reaction Rh(acac)(cod)* + O* → Rh(CH3C(O)CHC(CH2)O)(cod)* + OH* on Rh(100), acac: acetylacetonate, cod: 1,5-cyclooctadiene by optB88-vdW//rev-vdW-DF2 (remark: this method puts whole depositions too far uphill; a bond is so stretched that an adsorbate may be little more than its pieces) → energy change of the surface reaction, each species adsorbed on its own -0.35 eV
cassiterite (tin dioxide), Mg substituting for Sn, μ_tot(q = 0) = 2 μB, μ_tot(q = -1) = 1 μB by HSE06 (remark: such values missed their lab check) → E_rel (q = 0, from the q = -1 geometry) 0.91 eV, mean number of phonons emitted (Huang–Rhys factor) on relaxing in charge state 0 from the charge -1 geometry 27, effective vibrational energy ħΩ of the charge 0 state along the 0/-1 configuration coordinate 27 meV, E_rel (q = -1, from the q = 0 geometry) 1.27 eV, mean number of phonons emitted (Huang–Rhys factor) on relaxing in charge state -1 from the charge 0 geometry 34, effective vibrational energy ħΩ of the charge -1 state along the 0/-1 configuration coordinate 32 meV
hydroxylated α-cristobalite SiO₂(101) (single silanols, 4.9 OH/nm²), C atom (in C10H15Sr; bonded to 3 C and Sr; one of 5 alike) of reacted Sr(C5Me5)2 (split into C10H15Sr (on O) and C10H16 (with H from the slab, with no bond to the surface)), surface concentration Γ = 0.61 nm⁻² by HSE06 ΔSCF on r2SCAN+rVV10 geometries (remark: not checked against measurements; other products may be lower) → core-level C 1s binding-energy shift (relative to C bonded to 3 C and Sr in gaseous Sr(C5Me5)2) -0.26 eV
a single Ti adatom on bare MgO(100) by rev-vdW-DF2 (remark: the same calculation in r2SCAN+rVV10 missed its lab check on barriers) → lowest-barrier direction's hop activation energy 0.672 eV
cleavage of the Si-C bond of SiF₃-CH₂NH₂ by water in aqueous solution, with SiF₃-CH₂NH₂ as a cluster model of a low-k film as made or after a plasma, associative pathway in pure water, 3 extra explicit H2O by r2SCAN-D4/SMD//B3LYP-D4 (remark: this method missed its lab check) → complexation free energy at 25 °C (reactant complex minus separated reactants) 14.1 kJ mol⁻¹, ΔG‡(TS1) vs. separated reactants (Si–O formation + H transfer, 25 °C) 22.5 kJ mol⁻¹, Gibbs energy change from the separated reactants to the first intermediate (adduct) at 25 °C -61.9 kJ mol⁻¹, relative free energy of TS2 at 25 °C (Si-O bond formation, separated reactants taken as zero) -24.8 kJ mol⁻¹, ΔG of the second intermediate vs. separated reactants (adduct, 25 °C) -27.0 kJ mol⁻¹, free energy of transition state 3 relative to the isolated reactants, Si-C rupture and H transfer, 25 °C 62.1 kJ mol⁻¹
monoclinic hafnium oxide, defect pair of S substituting for O and Sc substituting for Hf, charge state +3, at the O site coordinated by 3 Hf at 2.04–2.14 Å by r2SCAN (remark: such values missed their lab check, which had only other elements) → initial-state Hf 4f core-level shift ΔEB with respect to the perfect crystal for the atom at 3.0 Å from the defect centre 0.64 eV, initial-state Hf 4f core-level shift ΔEB with respect to the perfect crystal for the atom at 3.1 Å from the defect centre 0.83 eV, initial-state Hf 4f core-level shift ΔEB with respect to the perfect crystal for the atom at 3.6 Å from the defect centre 0.90 eV, initial-state Hf 4f core-level shift ΔEB with respect to the perfect crystal for the atom at 3.8 Å from the defect centre 0.76 eV
Ru(0001) with one hcp-bound O atom per four top-layer Ru atoms (2×2 periodicity), C atom (in C6H8Ru; bonded to H, 2 C and Ru; one of 4 alike) of reacted (benzene)(1,3-cyclohexadiene)ruthenium (split into C6H8Ru (on O and Ru) and C6H6 (with no bond to the surface)), surface concentration Γ = 0.99 nm⁻² by r2SCAN ΔSCF on r2SCAN+rVV10 geometries (remark: not checked against measurements; other products may be lower) → core-level C 1s binding-energy shift (relative to C bonded to H, 2 C and Ru in gaseous Ru(C6H6)(chd), a mean over 4 such atoms, after adding the adsorbate-free surface's work function) -0.22 eV, initial-state part of the C 1s shift (relative to C bonded to H, 2 C and Ru in gaseous Ru(C6H6)(chd), a mean over 4 such atoms, after adding the adsorbate-free surface's work function) 1.94 eV, final-state (screening) part of the C 1s shift (relative to C bonded to H, 2 C and Ru in gaseous Ru(C6H6)(chd), a mean over 4 such atoms, after adding the adsorbate-free surface's work function) -2.16 eV
the intermediate in the aqueous cleavage of the Si-O bond of Si(OH)3-OH by OH⁻ with N(CH3)4⁺, 3 further explicit waters, etchant at 1 mol/L, its parts already together, associative path; at this point: adduct by B3LYP-D4/C-PCM → silicon–oxygen separation along the bond to the leaving group 1.773 Å
amorphous Ga-Zn oxide (Ga:Zn = 1:2), Ga atom (bonded to 4 O; 3.21 Å from the defect) at an O vacancy (charge +2; the missing O was bonded to 1 Ga and 2 Zn; nearest metals Zn at 2.0 Å, Ga at 2.0 Å, Zn at 2.2 Å, Ga at 3.2 Å and Zn at 3.2 Å) by HSE06 on r2SCAN geometries (remark: such values missed their lab check; a learned potential made the glass; includes a lasting rearrangement of the glass) → ⁷¹Ga quadrupolar coupling constant C_Q 16.9 MHz
pristine copper (111) substrate, surface Cu atom (bonded to 9 Cu, and to O of the adsorbate; 0.2 Å above the adsorbate-free surface's top heavy atom) beside the adsorbed product of the step AlMe2(OiPr) → AlMe(OiPr)* + Me*, surface concentration Γ = 1.14 nm⁻² by PBEsol ΔSCF on r2SCAN+rVV10 geometries (remark: its lab check passed, but had no case like this; the product may have lower forms) → Cu 2p3/2 binding energy (referenced to the Fermi level, calibrated to one measured line) 932.41 eV, Cu 2p3/2 BE shift from the substrate signal -0.40 eV
4H-silicon carbide, defect pair of As substituting for Si and C on the Si site, 4H polytype, charge +1, on the Si site with 4 C at 1.88 to 1.89 Å, atom: As with 4 C at 1.92 to 1.98 Å, part of the defect by PBEsol ΔSCF on r2SCAN geometries (remark: such values missed their lab check) → As 3d BE shift referenced to the arsenic-on-silicon defect with charge +1 -0.03 eV
diamond cubic silicon, defect pair of a substitutional Ge dopant and interstitial Cu, charge 0, spin 1/2, about C2v symmetry, nucleus: Si with 4 Si at 2.35 to 2.39 Å and 1 Cu at 2.42 Å, 2.42 Å from the atom with the most spin, mean of 2 alike by HSE06 (remark: probably depends on the cell's size; the isotropic part lacks core polarization) → smallest-magnitude principal value of the ²⁹Si hyperfine tensor -28.1 MHz, ²⁹Si hyperfine parameter A2 (principal values ordered by magnitude) -29.3 MHz, largest-magnitude principal component of A(²⁹Si) -29.4 MHz
a-GaZnO (Ga:Zn = 5:1), Ga atom (neighbours O at 1.92, 1.94, 2.01 and 2.11 Å; H at 1.71 Å; nearest metal Ga at 2.85 Å; 1.71 Å from the defect) at interstitial H (charge -1; as H on metal; nearest metals Ga at 1.7 Å, Zn at 1.7 Å, Ga at 3.0 Å, Ga at 3.1 Å and Ga at 3.2 Å) by r2SCAN (remark: not checked against measurements; a learned potential made the glass; usually not the lowest form at this charge; includes a lasting rearrangement of the glass; without the cell's charged background, about 0.2 eV higher per unit of positive charge; with the core hole its sign may differ) → initial-state Ga 1s core-level binding energy shift relative to the Ga average in the defect-free film 0.45 eV, initial-state Ga 1s core-level shift (CLS) from the same atom's binding energy in the pristine structure -0.21 eV
NH₂ on the clean W-terminated WC(0001) surface, not dissociated, surface concentration 1.14E14 cm-2 by vdW-DF2 (remark: the same calculation in r2SCAN+rVV10 missed its lab check; at best metastable, as a reacted form is lower in r2SCAN+rVV10) → adsorption energy (negative if bound) -3.27 eV
cubic Y2O3 (Ia-3), Ge on Y's site next to interstitial O, charge +2, spin 1/2, on the Y site with 6 O at a mean 2.28 Å, about C1 symmetry, nucleus: O with 3 Y at 2.26 to 2.35 Å and 1 O at 2.58 Å, with the most spin by r2SCAN on HSE06 geometries → ¹⁷O nuclear quadrupole coupling e²Qq/h -12.7 MHz, spin density integrated over the atom's Voronoi cell 0.732 electrons
aqueous-phase reaction In(NH₂)₂(NH₃)-NHIn(NH₂)₂(NH₃) + H₂O₂ breaking the In-N bond but not the O-O bond of H₂O₂ (cluster model of InN), with 3 extra explicit water molecules and 1 M etchant, route where the new group first attaches to the metal by ωB97M-V/C-PCM//B3LYP-D4 (remark: this method missed its lab check; the metal has fewer neighbors than in many solids, so may react far more easily than its film; the metal may hold too few waters; ωB97M-V's barriers on metals are below measured ones; forms with a further bridge, which can be much lower, were left out) → ΔG‡ at 25 °C (maximum rise in G from the reactants or any prior minimum) 48.8 kJ mol⁻¹, log10 of the Eyring rate constant per bond (s⁻¹) at 25 °C and 1 M etchant 4.2